Q: What does optB88-vdW give for In2ScYN4 (Pmm2) (+1.6% strain along the [100] axis, no transverse cell relaxation)?
A: The hole effective mass (harmonic mean over directions) is 0.723 mₑ, the strain energy is 3.379 meV atom⁻¹ and the stress along the uniaxial loading direction (positive for tension) is 5.051 GPa.

Q: What does PBE+U give for VBiO4 (Cmmm) (remark: doubtful: the gap is so narrow that the bands may be inverted)?
A: The hole effective mass (harmonic mean over directions) is 0.242 mₑ.

Q: What does optB88-vdW give for Ta2AgLaO7 (I-4m2) (uniaxial strain ∥ [110]: -1%)?
A: The hole effective mass (harmonic mean over directions) is 3.843 mₑ.

Q: What does TASK give for AlInS3 (Cm) (uniaxial strain ∥ [010]: -1%) (remark: doubtful)?
A: The hole effective mass (harmonic mean over directions) is 0.833 mₑ.

Task: estimate the PBE result for YSc2In2N5 (R-3m) (+0.8% biaxial strain in the (0001) plane).
Answer: hole effective mass (harmonic mean over directions) 0.422 mₑ

Task: estimate the PBEsol result for Re2AuCuO8 (I-4) (remark: doubtful).
Answer: hole effective mass (harmonic mean over directions) 2.997 mₑ

Q: What does WC give for MgCdZnS3 (P3m1)?
A: The hole effective mass (harmonic mean over directions) is 0.462 mₑ.

Task: estimate the PBE result for In2CdSe2Te2 (C2) (uniaxial strain ∥ [100]: +3%).
Answer: hole effective mass (harmonic mean over directions) 0.226 mₑ, strain energy 3.489 meV atom⁻¹ and stress along the uniaxial loading direction (positive for tension) 1.161 GPa

Task: estimate the GLLB-SC result for a 2D sheet of In2BaTe4 (fixed BaBi2Te4 cell).
Answer: hole effective mass (harmonic mean over directions) 0.394 mₑ

Task: estimate the PBE result for Ta3NbO10 (Pmm2) (+4.5% uniaxial strain along [001], other dimensions held).
Answer: hole effective mass (harmonic mean over directions) 2.142 mₑ, strain energy 21.58 meV atom⁻¹ and stress along the uniaxial loading direction (positive for tension) 7.490 GPa

Task: estimate the GLLB-SC result for Hf2ZrTiS8 (P2/m) (-3% biaxial strain in the (001) plane).
Answer: hole effective mass (harmonic mean over directions) 0.334 mₑ

Q: What does PBEsol give for Ge2Sc2STe4 (Cm)?
A: The hole effective mass (harmonic mean over directions) is 0.287 mₑ.

Task: estimate the PBE result for InSc5N6 (Cmmm) (+0.75% (100) biaxial strain) (remark: doubtful).
Answer: hole effective mass (harmonic mean over directions) 0.338 mₑ

Q: What does mBJ give for LiNbO3-type TiMgO3?
A: The hole effective mass (harmonic mean over directions) is 2.696 mₑ.

Q: What does PBE give for BiZrBaNaO6 (P4/nmm) (remark: doubtful)?
A: The hole effective mass (harmonic mean over directions) is 1.453 mₑ.

Task: estimate the PBEsol result for GaAlAg2Te4 (I-4).
Answer: hole effective mass (harmonic mean over directions) 0.159 mₑ

Q: What does PBE give for GaScMgO4 (R3m) (remark: doubtful)?
A: The hole effective mass (harmonic mean over directions) is 1.527 mₑ.

Task: estimate the PBE result for Ti2PtNiSn2 (R3m) (remark: doubtful).
Answer: hole effective mass (harmonic mean over directions) 0.934 mₑ

Task: estimate the TPSS result for Y2O3 (P-421c) (remark: doubtful).
Answer: hole effective mass (harmonic mean over directions) 2.936 mₑ

Q: What does r²SCAN give for TiSiO4 (P-6m2) (remark: doubtful)?
A: The hole effective mass (harmonic mean over directions) is 1.707 mₑ.

Q: What does PBEsol+D3(BJ) give for GaIn3S6 (R3)?
A: The hole effective mass (harmonic mean over directions) is 0.654 mₑ.

Task: estimate the PBEsol+D3 result for ZnCdSSe (P3m1) (-0.75% (0001) biaxial strain).
Answer: hole effective mass (harmonic mean over directions) 0.286 mₑ

Q: What does PBEsol give for Ti2SrCaO6 (Amm2) (-3% (001) biaxial strain)?
A: The hole effective mass (harmonic mean over directions) is 1.289 mₑ, the strain energy is 24.82 meV atom⁻¹ and the average in-plane stress (tensile positive) is -11.76 GPa.

Q: What does PW91 give for SnGeSSe (Pmc21)?
A: The hole effective mass (harmonic mean over directions) is 0.324 mₑ.

Q: What does LDA give for WMgSr2O6 (I4/m) (-2.4% (001) biaxial strain) (remark: doubtful)?
A: The hole effective mass (harmonic mean over directions) is 8.075 mₑ.

Q: What does PBEsol+D3(BJ) give for CdZn5S5Se (P3m1)?
A: The hole effective mass (harmonic mean over directions) is 0.428 mₑ.

Q: What does rev-vdW-DF2 give for SnHfS4 (P3m1) (+0.75% [1-100]/[11-20] shear strain) (remark: doubtful)?
A: The hole effective mass (harmonic mean over directions) is 0.867 mₑ.

Task: estimate the LDA (VWN) result for InAl4N5 (R-3m).
Answer: hole effective mass (harmonic mean over directions) 0.656 mₑ

Q: What does optB88-vdW give for Mg2LiNaF6 (Amm2) (remark: doubtful)?
A: The hole effective mass (harmonic mean over directions) is 2.478 mₑ.

Q: What does optB88-vdW give for ZnMgSi2O6 (Cm) (uniaxial strain ∥ [010]: +1%) (remark: doubtful)?
A: The hole effective mass (harmonic mean over directions) is 2.268 mₑ.

Task: estimate the PBEsol result for Te2PbO6 (P21/c).
Answer: hole effective mass (harmonic mean over directions) 2.032 mₑ

Q: What does TPSS give for AgRb2SbCl6 (Fm-3m)?
A: The hole effective mass (harmonic mean over directions) is 0.412 mₑ.